Computed values

AlGa3N4 (space group Pm, #6) (at 20 GPa) was studied in PBEsol+D3, where its orientationally averaged effective hole mass (harmonic average) equals 0.550 m₀. SnHf2GeO8 (space group Cmmm, #65) (+1% (001) biaxial strain) was studied in DFT-PBE, where its orientationally averaged effective hole mass (harmonic average) equals 1.821 m₀. Ba2LaNbO6 (space group C2/m) (-2.4% biaxial strain in the (010) plane) was studied in AM05, where its orientationally averaged effective hole mass (harmonic average) equals 1.512 m₀. Within DFT-PBEsol, GaAl2N3 (space group C222) (+1% biaxial strain in the (100) plane) is found to have an orientationally averaged effective hole mass (harmonic average) of 0.609 m₀, a strain energy of 1.682 meV atom⁻¹ and an average in-plane normal stress (+ tensile, − compressive) of 2.556 GPa. Within DFT (LDA), ScY2LaO6 (space group R3, #146) is found to have an orientationally averaged effective hole mass (harmonic average) of 1.512 m₀. TaVMoO8 (space group Cm) (-1% uniaxial strain along [001]) was studied in DFT-r2SCAN, where its orientationally averaged effective hole mass (harmonic average) equals 2.280 m₀, its strain energy equals 0.538 meV atom⁻¹ and its uniaxial stress σ (positive in tension) equals -1.306 GPa. cubic perovskite TiPbO3 was studied in DFT-PBEsol, where its orientationally averaged effective hole mass (harmonic average) equals 0.414 m₀, its G_H equals 98.80 GPa, its VRH Young's modulus equals 252.6 GPa, its elastic stiffness coefficient c11 equals 318.2 GPa and its elastic stiffness coefficient c12 equals 126.0 GPa. Experiment gives TiPbO3 (Pm-3m) a C11 of 234 GPa (cubic paraelectric, 783 K). Experiment gives TiPbO3 (P4mm) a Young's modulus of 81 GPa (298 K). Within DFT (LDA), ScGe2SbTe5 (space group P3m1, #156) is found to have an orientationally averaged effective hole mass (harmonic average) of 0.141 m₀. Within rev-vdW-DF2, MgSO4 (space group Cmcm) (-0.5% biaxial strain in the (001) plane) is found to have an orientationally averaged effective hole mass (harmonic average) of 2.012 m₀. Al3InAs4 (space group P-43m, #215) (under uniaxial strain of +0.75% in the [001] direction) was studied in RPBE, where its orientationally averaged effective hole mass (harmonic average) equals 0.193 m₀. Ca2RbAsSe (space group I-4m2, #119) was studied in BLYP, where its orientationally averaged effective hole mass (harmonic average) equals 1.363 m₀. Within DFT-r2SCAN, wurtzite AlAs is found to have an orientationally averaged effective hole mass (harmonic average) of 0.328 m₀, a G_H of 44.02 GPa, a VRH Young's modulus of 110.8 GPa, an elastic stiffness coefficient c11 of 141.1 GPa and an elastic stiffness coefficient c12 of 51.37 GPa. Experiment gives AlAs (F-43m) a shear modulus of 42.4 GPa and a Young's modulus of 116 GPa. Ba2TiSnO6 (space group P4/mmm) (-0.8% biaxial strain in the (100) plane) was studied in DFT-PBEsol (remark: doubtful), where its orientationally averaged effective hole mass (harmonic average) equals 1.077 m₀. Within DFT-PBEsol, AlGa2As3 (space group Cc, #9) is found to have an orientationally averaged effective hole mass (harmonic average) of 0.130 m₀ and an energy difference ΔE with respect to the Imm2 ordered configuration of -0.029 meV atom⁻¹. Within DFT-PBEsol, ScCu2InO4 (space group C2/m) (remark: doubtful) is found to have an orientationally averaged effective hole mass (harmonic average) of 3.308 m₀. Zn2LiK3S4 (space group Imm2, #44) (at 5 GPa) was studied in DFT-PBEsol (remark: doubtful), where its orientationally averaged effective hole mass (harmonic average) equals 0.964 m₀. zinc blende BP (space group F-43m, #216) was studied in PW91, where its orientationally averaged effective hole mass (harmonic average) equals 0.284 m₀. cubic In2Ge2O7 ((110) biaxial strain, ε_∥ = +1%, ε_⊥ = 0) was studied in DFT-r2SCAN (remark: doubtful), where its orientationally averaged effective hole mass (harmonic average) equals 1.883 m₀. Within DFT-PBEsol, AlGaO3 (space group I4/mcm, #140) is found to have an orientationally averaged effective hole mass (harmonic average) of 1.316 m₀. Within GFN1-xTB (tight binding), β-HgCu2I4 (space group I-42m, #121) (under uniaxial strain of -2.4% in the [110] direction) is found to have an orientationally averaged effective hole mass (harmonic average) of 1.247 m₀, a strain energy of 2.091 meV atom⁻¹ and a uniaxial stress σ (positive in tension) of -0.843 GPa. WHfO5 (space group Pmn2_1, #31) was studied in DFT-r2SCAN (remark: doubtful), where its orientationally averaged effective hole mass (harmonic average) equals 3.468 m₀. Al2CaS4 (space group Fd-3m, #227) was studied in vdW-DF-cx, where its orientationally averaged effective hole mass (harmonic average) equals 1.838 m₀, its G_H equals 12.78 GPa, its VRH Young's modulus equals 36.22 GPa, its elastic stiffness coefficient c11 equals 76.38 GPa and its elastic stiffness coefficient c12 equals 71.29 GPa. Within DFT-PBEsol, MgCl2 (space group P4_2/mnm, #136) (+1% (001) biaxial strain) is found to have an orientationally averaged effective hole mass (harmonic average) of 1.594 m₀. Within vdW-DF-C09, Sc2Ge2Te5 (space group P-3m1, #164) is found to have an orientationally averaged effective hole mass (harmonic average) of 0.766 m₀.